formula, case, theory, remark, result
bare W(110), "reaction Hf(NMe2)4 → C8H23HfN4* + H* (by C-H scission; Hf(NMe2)4 = tetrakis(dimethylamido)hafnium) at a full inhibitor layer of phenol (bound by phenol → C6H5O* + ½ H2; 2.7 per nm²), less one molecule per cell,, 1.48 nm² cell, gas at 10 Pa", transition-state theory on optB88-vdW//r2SCAN+rVV10, not checked against measurements; an unconfirmed saddle; with estimated vibrations, log10 of the back-reaction rate constant in s⁻¹ at 250 °C 4.0; log10 of the reactive sticking probability at 250 °C -5.6
bare TiN(100) surface, "reaction [C7H6O]* + Ru(tmm)(CO)3 → [C7H6O]Ru(tmm)(CO)2* + CO (Ru(tmm)(CO)3 = tricarbonyl(trimethylenemethane)ruthenium) at a full inhibitor layer of benzaldehyde (bound by benzaldehyde → benzaldehyde*; 2.2 per nm²), 1.78 nm² cell, gas at 10 Pa", transition-state theory on optB88-vdW//r2SCAN+rVV10, not checked against measurements; a higher saddle may lie on the way; an unconfirmed saddle; its electronic state is in doubt; other bonds change too; with estimated vibrations, log10 of the back-reaction rate constant in s⁻¹ at 250 °C 8.3